First-principles data

[transition-state theory on rev-vdW-DF2//r2SCAN+rVV10] amorphous SiO₂ (4.1 OH per nm²) after chemisorption of molybdenocene dihydride (MoCp2H2) as O-MoH(C₅H₅)₂* at O-H* sites with release of H₂, reaction MoH(C5H5)2* + H2 → MoH2(C5H5)2* + H* (with that H on an atom that held the fragment, and then MoC10H12 leaves to the gas), surface cell area 1.45 nm², p = 10 Pa (remark: not checked against measurements; one patch of a glass that a learned potential made; the precursor's own reaction is doubtful; the slab has a lower form): Arrhenius activation energy of desorption of the gaseous product (250 °C) = 1.00 eV, log10 of the rate constant of desorption of the gaseous product in s⁻¹ (250 °C) = 9.0
[transition-state theory on ωB97M-V//r2SCAN+rVV10] amorphous HfO₂ surface with an OH density of 6.7 nm⁻², reaction O-H* + Mo(NtBu)2(NMe2)2 → O-Mo(NtBu)2(NMe2)* + HNMe2 (Mo(NtBu)2(NMe2)2 = bis(tert-butylimido)bis(dimethylamido)molybdenum), surface cell area 2.39 nm², p = 10 Pa (remark: not checked against measurements; one patch of a glass that a learned potential made): Arrhenius activation energy of desorption of the gaseous product (250 °C) = 0.93 eV, log10 of the rate constant of desorption of the gaseous product in s⁻¹ (250 °C) = 11.0